orthorhombic Hf2VCN2 (Imm2, #44)
functional: SevenNet-l3i5 (machine-learned potential)
remark: not the ground state
average volume per atom: 11.1 Å³/atom

orthorhombic KLi2Bi (Pmmn, #59)
functional: PBEsol+SOC
average volume per atom: 28.5 Å³/atom